{"compound": "Al2 Ni2 Si2 Ta1 Ti1", "space_group": "Pmm2", "method": "HSE06", "V/N [A^3/atom]": 13.8}
{"compound": "tin carbide SnC7", "space_group": "P-43m", "method": "r²SCAN", "V/N [A^3/atom]": 8.1}
{"compound": "ordered MoTe1.25S0.75", "space_group": "Cm", "method": "rev-vdW-DF2", "V/N [A^3/atom]": 23.2}
{"compound": "CaCuO2", "space_group": "P4/mmm", "method": "GGA-PBEsol", "V/N [A^3/atom]": 11.5}